DFT results

compound & symmetry & system & functional & remark & result \\
\hline
monoclinic HfO2 & P21/c & C on O's site next to F on O's site, charge +2, spin 1/2, on the O site with 3 Hf at a mean 2.08 Å and the O site with 3 Hf at a mean 2.08 Å, about C1 symmetry, nucleus: O with 1 C at 1.45 Å and 3 Hf at 2.20 to 2.21 Å, 1.45 Å from the atom with the most spin & r2SCAN on HSE06 geometries & - & eQV_zz/h at the ¹⁷O nucleus -7.32 MHz; Voronoi spin population of the atom 0.077 electrons \\
bixbyite In2O3 & #206 & (F_O–F_i) defect complex, charge +1, spin 1/2, about C1 symmetry, nucleus: O with 4 In at 2.09 to 2.45 Å and 1 F at 2.39 Å, with the most spin & r2SCAN on HSE06 geometries & - & eQV_zz/h at the ¹⁷O nucleus -6.89 MHz; Voronoi spin population of the atom 0.419 electrons \\
InGaZnO4 & #10 & Cr_Ga, Ga and Zn ordered in rows, charge +1, spin 1, about Cs symmetry, nucleus: O with 1 Cr at 1.90 Å and 3 In at 2.23 to 2.27 Å, 1.9 Å from the atom with the most spin & r2SCAN on HSE06 geometries & - & eQV_zz/h at the ¹⁷O nucleus -1.81 MHz; Voronoi spin population of the atom 0.033 electrons \\
α-Al2O3 & - & Sb_Al, charge -3, spin 1/2, about C1 symmetry, nucleus: O with 4 Al at 1.86 to 2.06 Å, 2.92 Å from the atom with the most spin & r2SCAN on HSE06 geometries & this charge is never the stable one & eQV_zz/h at the ¹⁷O nucleus 3.32 MHz; Voronoi spin population of the atom 0.046 electrons \\
alpha-quartz SiO2 & P3221 & Ge on Si's site next to Ge on Si's site, charge -1, spin 1/2, about C1 symmetry, nucleus: O with 2 Ge at 1.72 to 1.92 Å, 1.92 Å from the atom with the most spin & DD-PBE0 on HSE06 geometries & this charge is never the stable one; the sign means little, as η is near 1 & eQV_zz/h at the ¹⁷O nucleus 6.07 MHz \\
HfZrO4 & Pc & interstitial H next to interstitial H, polar orthorhombic phase, Hf and Zr in alternate (001) planes, charge -1, spin 1/2, about C1 symmetry, nucleus: O with 1 H at 2.13 Å, 2 Hf at 2.13 to 2.20 Å and 2 Zr at 2.13 to 2.33 Å, 4.6 Å from the atom with the most spin & r2SCAN on HSE06 geometries & this charge is never the stable one & eQV_zz/h at the ¹⁷O nucleus -1.07 MHz; Voronoi spin population of the atom 0.037 electrons \\
HfSiO4 & I41/amd & F on O's site, charge 0, spin 1/2, about Cs symmetry, nucleus: O with 1 Si at 1.64 Å and 2 Hf at 2.10 to 2.29 Å, 2.85 Å from the atom with the most spin, mean of 2 alike & r2SCAN on HSE06 geometries & this charge is never the stable one; the sign means little, as η is near 1 & eQV_zz/h at the ¹⁷O nucleus -2.57 MHz \\
wurtzite ZnO & P63mc & Pt on Zn's site, charge +1, spin 1/2, about Cs symmetry, nucleus: O with 3 Zn at 1.96 to 1.98 Å and 1 Pt at 2.21 Å, 2.21 Å from the atom with the most spin & r2SCAN on HSE06 geometries & - & eQV_zz/h at the ¹⁷O nucleus -3.82 MHz; Voronoi spin population of the atom 0.233 electrons \\
monoclinic ZrO2 & #14 & (C_O–V_O) defect complex, charge +1, spin 1/2, on the O site with 4 Zr at a mean 2.21 Å and the O site with 3 Zr at a mean 2.09 Å, about C1 symmetry, nucleus: O with 4 Zr at 2.16 to 2.27 Å, 2.62 Å from the atom with the most spin & DD-PBE0 on HSE06 geometries & this charge is never the stable one; the sign means little, as η is near 1 & eQV_zz/h at the ¹⁷O nucleus 0.86 MHz \\